With r2SCAN+D3(BJ)-ATM+SOC, we obtain for a phosphorus atom occupying a nitrogen lattice site (next to 6 Nb) in TiNb2N3 [P-6m2, no. 187] (1 in 12) an electronic DOS in a window of about ±0.4 eV centered on the Fermi energy of 0.413 states/eV per atom.

With HSE, we obtain for Pd5PtB4 [C2, no. 5] an electronic DOS in a window of about ±0.4 eV centered on the Fermi energy of 0.109 states/eV per atom and an enthalpy of mixing ΔH_mix from the R-3c end members Pt3B2 and Pd3B2 of -12.85 meV per atom.

With HSE03, we obtain for a neutral rhodium vacancy defect in La2Rh3Zn [R-3m, no. 166] (24-atom cell) an electronic DOS in a window of about ±0.4 eV centered on the Fermi energy of 0.406 states/eV per atom.

With optB88-vdW, we obtain for TaMo3Se8 [Pm] (remark: doubtful: the average over energy may be far from the value at the Fermi level itself, and can even change the other way) an electronic DOS in a window of about ±0.4 eV centered on the Fermi energy of 0.357 states/eV per atom.

Calculations on a lanthanum atom occupying a strontium lattice site in Sr2CuO3 [Immm, no. 71] (1 in 10) with GGA-PBEsol yield an electronic DOS in a window of about ±0.4 eV centered on the Fermi energy of 0.171 states/eV per atom.

With HSE12s, we obtain for BaPdMnGa [Cm, no. 8] an electronic DOS in a window of about ±0.4 eV centered on the Fermi energy of 0.424 states/eV per atom, a spin polarization around the Fermi energy of 11.42 % and a max. atomic spin moment m_s of 4.518 μ_B.

With r2SCAN+rVV10, we obtain for Zr2Ni4GaSb [C2/m, no. 12] an electronic DOS in a window of about ±0.4 eV centered on the Fermi energy of 0.501 states/eV per atom.

Calculations on a scandium atom occupying an yttrium lattice site (10-fold site) in Y3Pd2 [R-3, no. 148] (1 in 18) with r2SCAN+SOC yield an electronic DOS in a window of about ±0.4 eV centered on the Fermi energy of 0.947 states/eV per atom.

With r²SCAN, we obtain for HfNb5C4 [P-1, no. 2] an electronic DOS in a window of about ±0.4 eV centered on the Fermi energy of 0.409 states/eV per atom.

Calculations on Mg14AlSn [Amm2, no. 38] with WC (remark: doubtful) yield an electronic DOS in a window of about ±0.4 eV centered on the Fermi energy of 0.369 states/eV per atom.

Calculations on a neutral As-on-Ga antisite (site 1 of 2) in In2Ga2N3As [Cm] (32-atom cell) with r2SCAN+SOC yield an electronic DOS in a window of about ±0.4 eV centered on the Fermi energy of 0.112 states/eV per atom.

With SOGGA, we obtain for Ba2MgAg3Zn4 [P-4m2, no. 115] an electronic DOS in a window of about ±0.4 eV centered on the Fermi energy of 0.577 states/eV per atom.

Calculations on Te substituting for Se (4-fold site) in Rh4InSe8 [I-4m2] (1 in 16) with HISS yield an electronic DOS in a window of about ±0.4 eV centered on the Fermi energy of 0.304 states/eV per atom.

Calculations on a neutral gallium-on-selenium antisite (site 2 of 2) in Y4GaTeSe2 [P2/m, no. 10] (32-atom cell) with HSE yield an electronic DOS in a window of about ±0.4 eV centered on the Fermi energy of 0.297 states/eV per atom.

With r2SCAN+rVV10, we obtain for a neutral Pt-on-Al antisite in RuPtNi2Al4 [P4/mmm] (32-atom cell) an electronic DOS in a window of about ±0.4 eV centered on the Fermi energy of 0.359 states/eV per atom.

With GGA-PBEsol, we obtain for a silver atom occupying a platinum lattice site (12-fold site) in Sc2Pt3CuSi4 [P-4m2, no. 115] (1 in 12) an electronic DOS in a window of about ±0.4 eV centered on the Fermi energy of 0.432 states/eV per atom.

With r²SCAN, we obtain for an iridium atom occupying a niobium lattice site in L12 NbRu3 [Pm-3m, no. 221] (1 in 8) an electronic DOS in a window of about ±0.4 eV centered on the Fermi energy of 1.004 states/eV per atom.

Calculations on a neutral lanthanum-on-indium antisite in LaAg3In2 [P63/mmc, no. 194] (36-atom cell) with HSE yield an electronic DOS in a window of about ±0.4 eV centered on the Fermi energy of 0.328 states/eV per atom.

Calculations on D022 NbAl3 [I4/mmm] with r2SCAN+SOC yield an electronic DOS in a window of about ±0.4 eV centered on the Fermi energy of 0.153 states/eV per atom.

With HSEsol, we obtain for a silver atom occupying a titanium lattice site in Hf2NbTi2C5 [R-3m, no. 166] (1 in 8) an electronic DOS in a window of about ±0.4 eV centered on the Fermi energy of 0.234 states/eV per atom.

Calculations on ScPd14Zn [P4/mmm] with r²SCAN yield an electronic DOS in a window of about ±0.4 eV centered on the Fermi energy of 1.015 states/eV per atom.

Calculations on neutral interstitial gallium in La8Ga2Si [P-1, no. 2] (33-atom cell) with DFT-LDA yield an electronic DOS in a window of about ±0.4 eV centered on the Fermi energy of 1.058 states/eV per atom.

With BEEF-vdW, we obtain for Ir3Sn4 [P-1, no. 2] an electronic DOS in a window of about ±0.4 eV centered on the Fermi energy of 0.530 states/eV per atom.

Calculations on a chlorine atom occupying an oxygen lattice site in La5B2N4O2 [P-1, no. 2] (1 in 4) with HSE yield an electronic DOS in a window of about ±0.4 eV centered on the Fermi energy of 0.197 states/eV per atom.

With r²SCAN, we obtain for Y substituting for Ti (8-fold site) in Ti5Si3 [P63/mcm] (1 in 20) an electronic DOS in a window of about ±0.4 eV centered on the Fermi energy of 0.671 states/eV per atom.

With BLYP, we obtain for a neutral Zr interstitial in SnZr2MoS8 [C2/m] (24-atom cell) an electronic DOS in a window of about ±0.4 eV centered on the Fermi energy of 0.417 states/eV per atom.

With optB88-vdW, we obtain for a lead atom occupying a tin lattice site (site 3 of 3) in PdSn4 [C2/m, no. 12] (1 in 24) an electronic DOS in a window of about ±0.4 eV centered on the Fermi energy of 0.450 states/eV per atom.

With DFT-LDA, we obtain for a neutral niobium vacancy defect (next to 14 Nb) in Nb5In [P4/mmm, no. 123] (24-atom cell) an electronic DOS in a window of about ±0.4 eV centered on the Fermi energy of 0.955 states/eV per atom.

Calculations on Zr6Sn2O [P4/mnc, no. 128] with HSE yield an electronic DOS in a window of about ±0.4 eV centered on the Fermi energy of 0.487 states/eV per atom.

With DFT-LDA, we obtain for Se substituting for P in Cr6AlP [Pm-3] (1 in 4) an electronic DOS in a window of about ±0.4 eV centered on the Fermi energy of 0.728 states/eV per atom.

With r²SCAN, we obtain for a hafnium atom occupying a titanium lattice site (13-fold site) in Ti4Rh3Co [P4/mmm, no. 123] (1 in 16) an electronic DOS in a window of about ±0.4 eV centered on the Fermi energy of 0.933 states/eV per atom, a spin polarization around the Fermi energy of 6.52 % and a max. atomic spin moment m_s of 1.474 μ_B.

With GGA-PBEsol, we obtain for a neutral palladium vacancy defect in CaPd2Sn [Pmmn, no. 59] (32-atom cell) an electronic DOS in a window of about ±0.4 eV centered on the Fermi energy of 0.436 states/eV per atom.